Formula; Symmetry; Case; Functional; Remark; Result
gallium zinc oxide (amorphous, 2 Ga per 1 Zn); -; "Zn atom (bonded to 4 O; 3.95 Å from the defect) at interstitial H (charge -1; as H on metal; nearest metals Ga at 1.6 Å, Zn at 2.1 Å, Ga at 2.3 Å, Ga at 2.9 Å and Ga at 3.1 Å)"; HSE06 on r2SCAN geometries; "such values missed their lab check; a learned potential made the glass; usually not the lowest form at this charge; includes a lasting rearrangement of the glass"; ⁶⁷Zn quadrupolar coupling constant C_Q 11.2 MHz
amorphous In-Ga-Zn-O (In:Ga:Zn = 3:1:2); -; "In atom (bonded to 5 O; to 6 O without the defect; 2.26 Å from the defect) at an O vacancy (charge 0; the missing O was bonded to 3 In and 1 Ga; nearest metals In at 1.9 Å, In at 2.1 Å, In at 2.3 Å, Ga at 2.9 Å and Zn at 3.3 Å)"; r²SCAN; "not checked against measurements; a learned potential made the glass; with the core hole its sign may differ"; "In 1s binding energy shift without final-state effects, relative to the In average in the defect-free film 0.14 eV; initial-state contribution to the In 1s binding energy shift, referenced to the same atom with no defect present 0.28 eV"
hydroxylated α-Al2O3 (0001) facet with bridge-bonded OH at a surface concentration of 15.3/nm²; -; "O atom (in C10H14IrO4; bonded to C; accepting 2 H bonds from O) of the adsorbed product of the step O-H* + Ir(acac)3 → O-Ir(acac)2* + Hacac, surface coverage 0.73 nm⁻²"; PBEsol ΔSCF on r2SCAN+rVV10 geometries; "not checked against measurements; the product may have lower forms"; core-level O 1s binding-energy shift (relative to O bonded to C and Ir in gaseous Ir(acac)3) -2.61 eV
CuBiP2S6 (monolayer, CuInP2S6-type); -; relaxed from a polar start, dipole pointing up; LDA; "not checked against measurements; another form is lower than the polar one"; "VBM energy with the top-side vacuum level set to zero -6.018 eV; CBM vs. vacuum (top surface) -4.006 eV"
O-covered Mo(110) (0.50 ML, threefold sites, 2×1); -; "C atom (in C2H6In; bonded to 3 H and In; one of 2 alike) of the adsorbed product of the step InMe3 → InMe2* + Me*, surface coverage 0.89 nm⁻²"; RPBE ΔSCF on r2SCAN+rVV10 geometries; "its lab check passed, but had no case like this; the product may have lower forms"; BE(C 1s) relative to the Fermi edge with single-line experimental calibration 284.18 eV
O-deficient site (V_O) with added N close to the a-Al2O3/a-InGaZnO4 interface; -; 0.6 Å deep in a-Al2O3, measured from interface 1; HSE; "one site in one model; one charge is only metastable; the passivant doesn't stay bonded at the defect; the defect moves or rebonds away from this site; includes a wider rearrangement of the stack; its depth differs with its charge; this method missed its lab check"; Et − Ev (+4/+3), a-InGaZnO4 2.77 eV
(2×1)-reconstructed Ge(100) surface with one OH/H pair on every dimer and all OH on the same side of the row; -; etch step (*Ge)2(*GeH)Ge(OH) + HF(g) → (*Ge)2(*GeH)GeF + H2O(g) (HF replacing OH), at the Ge that loses its 1.80 Å bond, starting from O at 1.80 Å and Ge at 2.44, 2.45, 2.52 Å, 1.28 nm² surface cell; HSE06-D3(BJ)//r2SCAN+rVV10; its k-points omit Γ, so the gap may be too wide; lowest unoccupied energy level of the slab relative to vacuum after the reaction step and removal of any gaseous product -3.82 eV
decomposition of surface-bound Ni(C2H4)Cl to surface-bound NiCl and C2H4 on aluminum-terminated Ni2Al3(10-11); -; -; harmonic transition-state theory on optB88-vdW//rev-vdW-DF2; "the same calculation in rev-vdW-DF2 missed its lab check on barriers; the barrier may be too low, as DFT didn't follow the whole path"; log10 kb (s⁻¹ per site, unit coverages) at 300 °C 2.9
coherently strained Si0.5Ge0.5 on (001) silicon; -; "Ge atom (bonded to 2 Si at 2.38 to 2.40 Å and 2 Ge at 2.42 to 2.45 Å; 3.8 Å from the defect's centre; 2.1 Å into the Si0.5Ge0.5 from the interface) at a Ge vacancy (charge -1; spin moment 1 μB; 4.9 Å into the Si0.5Ge0.5 from the interface) in a stack"; r2SCAN ΔSCF on HSE06 geometries; "atoms' shifts narrowly missed their lab check; one small model of the interface; the mean of any spin-split line"; shift in the germanium 2p core-electron binding energy from its mean inside the pristine Si0.5Ge0.5 -0.29 eV
cation-codoped polar orthorhombic ZrO2 containing Sc (6.25% of cation sites) and V (6.25% of cation sites); -; zero stress, one Zr28Sc2V2O64 SQS supercell, coherent switching path through the t-phase; LDA; "the same calculation in r2SCAN+rVV10 missed its lab check; real films switch at far lower fields"; "intrinsic switching field from the maximum slope of the energy path, forward 9.4 MV/cm; theoretical intrinsic coercivity from the steepest slope of the polarization-reversal path, backward 9.4 MV/cm"
gaseous FNO; -; name: nitrosyl fluoride; binary-encounter-Bethe (BEB) theory on G0W0 levels//ωB97X-D3(BJ); this method missed its lab check; maximum total ionisation cross section by electron impact 4.17 Å²
the reaction Ru(C6H6)(chd)* → Ru(cyclo[CCHCHCHCHCH])(chd)* + H* on Al-terminated RuAl(100) precovered with 22.3 Ru per nm²; -; 1.61 nm² cell, chd: 1,3-cyclohexadiene; RPBE//rev-vdW-DF2; "the surface itself rearranges; an adsorbate's ring lies on the surface, and has nearly left its metal; it may split as it lands; the barrier may be far too high, as the path may not begin at the reactant's lowest pose; the program warned about an electronic state; the search may have missed a lower arrangement of the layer; a lower path, on which other bonds change too, may exist; the barrier may be too low, as DFT didn't follow the whole path"; activation energy (Ea) relative to the adsorbed reactant state 1.36 eV
quartz (SiO2); P3221, #154; iridium interstitial, charge +2, spin 1/2, about C1 symmetry, nucleus: Ir with 5 O at 2.01 to 2.47 Å, part of the defect and with the most spin; HSE; "transition-metal guests' couplings missed their lab check; much of the isotropic part may be the PAW potential's error; the PAW potential made test molecules' isotropic parts too large; the orbital term is left out, and may be large; the isotropic part lacks core polarization; in a test radical the isotropic part was over 25% off the all-electron value"; isotropic hyperfine constant a_iso of iridium-193 192 MHz
a-InGaZnO4 cooled at a rate of 3 × 10¹² K/s; -; O atom (bonded to 4 In at 2.10 to 2.27 Å), pristine structure from quench run 6; r²SCAN; "such values missed their lab check; a learned potential made the glass"; "¹⁷O NMR quadrupolar coupling parameter C_Q 0.94 MHz; quadrupolar asymmetry parameter ηQ 0.51"
reaction Cu(hfac)(cod)(g) + 2 Al(CH3)3(g) → CuAl2(s) + cod(g) + CHCCHCCF2(g) + 2 HCHO(g) + 4 CH3F(g) + 1/2 H2(g); -; cod: 1,5-cyclooctadiene, hfac: hexafluoroacetylacetonate; optB88-vdW//rev-vdW-DF2; this method missed its lab check, putting depositions too far uphill; "ZPE-uncorrected reaction energy (electronic energies only) 6.27 eV; reaction free energy at 200 °C with each gas at 1 bar 2.25 eV; reaction free energy at 300 °C with each gas at 1 bar 1.47 eV; reaction free energy at 400 °C with each gas at 1 bar 0.70 eV"
Si–H bond cleavage in SiF3-H by NH2O⁻ in aqueous solution; -; 3 additional explicit water molecules, 1 M etchant, associative mechanism; r2SCAN-D4/SMD//B3LYP-D4; this method missed its lab check; "Gibbs energy of activation at 25 °C taken as the largest increase from the reactants or any preceding minimum on or off the reaction path 37.7 kJ/mol; log10 k (Eyring, per bond, k in s⁻¹, 25 °C, 1 M etchant) 6.2"
B impurity at the coincidence interface of (111)-oriented Rh and (0001)-oriented Ti; -; lowest-energy interstice, 1 solute/1.00 nm², 16:13 surface cells, 13.9° twist, 1.6% and 1.6% strain in Ti; r²SCAN; "not checked against measurements; an idealized interface, with no sites tried inside the Ti; a lower structure may exist"; segregation energy relative to an interstitial site in bulk Rh (negative = favorable segregation) -0.24 eV
hydroxylated m-HfO2(-111) surface (OH coverage: 2.3 nm⁻² terminal, 2.3 nm⁻² bridging); -; "band of the antisymmetric Hf-O stretch of O bonded to three Hf and Mo (mixed with the Mo-O stretch of OH bonded to Hf and Mo; the 3rd highest in wavenumber of 3 such; one mode per cell) at the reacting site after the step O-MoF5* + H2O → O-MoF4(OH)* + HF (earlier: MoF6 binds at O-H and loses F as HF), lateral cell size 1.3 nm²"; rev-vdW-DF2; "not checked against measurements; other bonds also changed, which the equation doesn't show; the product may have lower forms; less sure, as it couples to atoms that were held"; IR intensity per cell with the field normal to the surface 16 km/mol
indium zinc oxide (amorphous, 5 In per 1 Zn); -; "O atom (bonded to 3 In and 1 Zn; 3.12 Å from the defect) at interstitial H (charge -1; as a hydroxyl; nearest metals Zn at 2.5 Å, Zn at 2.6 Å, In at 2.7 Å, In at 2.7 Å and In at 2.8 Å)"; r²SCAN; "such values missed their lab check; a learned potential made the glass; it may ionize in a larger cell; metals trap two of the electrons, and in HSE06 such forms are almost never as stable as charge +1"; "¹⁷O NMR quadrupolar coupling parameter C_Q 2.53 MHz; quadrupolar asymmetry parameter ηQ 0.70"
indium gallium oxide (amorphous, 1 In per 1 Ga); -; "Ga atom (bonded to 5 O; 3.31 Å from the defect) at interstitial H (charge -1; as H on metal; nearest metals Ga at 1.6 Å, In at 2.0 Å, Ga at 2.7 Å, In at 2.7 Å and Ga at 3.3 Å)"; r²SCAN; "not checked against measurements; a learned potential made the glass; usually not the lowest form at this charge; without the cell's charged background, about 0.2 eV higher per unit of positive charge; with the core hole its sign may differ"; "Ga 1s binding energy shift without final-state effects, relative to the Ga average in the defect-free film -0.23 eV; initial-state contribution to the Ga 1s binding energy shift, referenced to the same atom with no defect present 0.00 eV"
clean Pt(111); -; ordered monolayer of the alcohol C18H38O (R-OH → RO* + ½ H2, R = octadecyl), molecular coverage 5 nm⁻², 1 per periodic cell; r2SCAN+rVV10 on rev-vdW-DF2 geometries; not checked against measurements; "grafting energy per molecule from the vapour onto the ungrafted surface (favourable when negative) -1.13 eV; surface work function prior to functionalisation 5.84 eV"
dissociation RuO4* → RuO3* + O* on the mixed Ru/Si-terminated RuSi(110) surface (CsCl structure) precovered with 4.1 N(CH3)2 per nm²; -; simulation cell of 0.97 nm² in the surface plane; harmonic transition-state theory on rev-vdW-DF2; "this method missed its lab check on clean surfaces' barriers; the surface itself rearranges; the layer rearranges into a higher form than its reference, and a lower one may exist; an adsorbed state may be short-lived; only an estimate, as no saddle converged; may be too fast, as any rise to the separated fragments isn't counted"; "log10 of the rate constant of the forward reaction in s⁻¹ at 200 °C 1.9; log10 of the rate constant of the forward reaction in s⁻¹ at 300 °C 3.9; log10 of the rate constant of the forward reaction in s⁻¹ at 400 °C 5.3"
W; Im-3m, #229; randomly distributed Ga_W substitutional defects, mean over directions with stationary atoms, 3.0 defects for every 100 sites of the host lattice; PBEsol + Kubo-Greenwood; spin-orbit coupling, which is left out, would probably raise it; "ρ0 24.3 μΩ cm; ρ_res/c (c = defect concentration) 8.1 μΩ cm per % of sites"
4H-SiC; -; interstitial carbon complexed with scandium incorporated on the silicon sublattice, k configuration on the Si sublattice, M(q = -1) = 0 μ_B, M(q = -2) = 1 μ_B; HISS; such values missed their lab check; "reorganisation energy λ for q = -1, starting at the q = -2 equilibrium geometry 0.54 eV; mean number of phonons emitted (Huang–Rhys factor) on relaxing in charge state -1 from the charge -2 geometry 8.8; effective phonon energy ħΩ in charge state -1, along the -1/-2 configuration coordinate 56 meV; reorganisation energy λ for q = -2, starting at the q = -1 equilibrium geometry 0.51 eV; mean number of phonons emitted (Huang–Rhys factor) on relaxing in charge state -2 from the charge -1 geometry 8.7; effective phonon energy ħΩ in charge state -2, along the -1/-2 configuration coordinate 53 meV"
amorphous In2O3 (a-In2O3); -; "O atom (bonded to 4 In; 3.62 Å from the defect) at interstitial H (charge +1; as a hydroxyl; nearest metals In at 2.4 Å, In at 2.6 Å, In at 2.7 Å, In at 2.9 Å and In at 3.0 Å)"; r²SCAN; "not checked against measurements; a learned potential made the glass; without the cell's charged background, about 0.2 eV higher per unit of positive charge; with the core hole its sign may differ"; "O 1s binding energy shift without final-state effects, relative to the O average in the defect-free film -0.21 eV; initial-state contribution to the O 1s binding energy shift, referenced to the same atom with no defect present 0.17 eV"
cation-codoped polar orthorhombic HfO2 containing Ca (3.12% of cation sites) and Ta (6.25% of cation sites); -; no applied stress, one quasirandom Hf29Ta2CaO64 supercell, single-domain homogeneous reversal, Pbcm-mediated, O crossing from one side of the cation planes to the other; r2SCAN+rVV10; -; "volume per cation site (TS) 32.36 Å³; calculated VBM–CBM gap (at the transition state) 4.24 eV"
Si3H8* → SiH3SiH2SiH2* + H* on F-precovered, Si-terminated Mo3Si(110) (14.8 F/nm²); -; simulation cell of 1.35 nm² in the surface plane; optB88-vdW//rev-vdW-DF2; "not checked against measurements; the surface itself rearranges; the layer rearranges into a lower form than its reference; it may split as it lands; the layer has a lower arrangement that the search missed; may include a further rebuilding of the surface"; reaction energy at infinite separation of the adsorbed species -0.14 eV
breaking of the In-O bond in a cluster model of In2O3, InF2(H2O)-OIn(OH)2(H2O), on reaction with H3PO4 in the aqueous phase; -; 3 extra explicit H2O, [etchant] = 1 M, incoming ligand coordinates to the metal first; B3LYP-D4/C-PCM; "this method missed its lab check; the metal has fewer neighbors than in many solids, so may react far more easily than its film; the metal may hold too few waters; ωB97M-V's barriers on metals are below measured ones; forms with a further bridge, which can be much lower, were left out"; ΔG at 25 °C from the lower to the upper of the two points defining the ωB97M-V barrier 30.4 kJ/mol
interstitial Ti solute atom in hydrogen-containing amorphous silicon nitride (SiN:H, 20% H); -; q = +3, midgap Fermi level, mean over the most stable site in each supercell; r²SCAN; "not checked against measurements; the glass is a bond-switching model"; "formation energy in the Ti-rich limit (bulk Ti reference) 2.46 eV; solution energy relative to an isolated Ti atom -2.18 eV"
the aqueous cleavage of the Si-N bond of Si(OPO(OH)2)(OH)2-NHSiH3 (a cluster model of nitride in phosphoric acid) by OH⁻ with N(CH3)4⁺; -; 3 further explicit waters, etchant at 1 mol/L, its parts already together, an alternative to the lowest path found, associative path; LC-ωPBE-D3(BJ)/SMD//B3LYP-D4; "this method missed its lab check; ωB97M-V's Si-N barriers are far below those from measured etch rates"; Gibbs energy of activation at 25 °C taken as the largest increase from the reactants or any preceding minimum 61.2 kJ/mol
single Sn adatom at an A step (with a square microfacet) of Ir(111); -; -; RPBE; -; ΔE(terrace → step foot) -0.942 eV
wurtzite GaN; P63mc; Be on Ga's site next to a vacancy of N, net spin 1 μB at charge +1 and 0 μB at charge 0; r²SCAN; "one charge is never the lowest (negative U); such energies were too low in their lab check"; "Eem for electron capture at q = +1 (vertical, if radiative) 1.09 eV; vertical photoionization energy for hole emission from charge state +1 1.27 eV"